Computed values

tetragonal CuSrO2
functional: DFT-PBEsol
electronic density of states near the Fermi level (within about 0.2 eV): 0.178 states/eV per atom
average Fermi velocity: 6.758 10⁵ m/s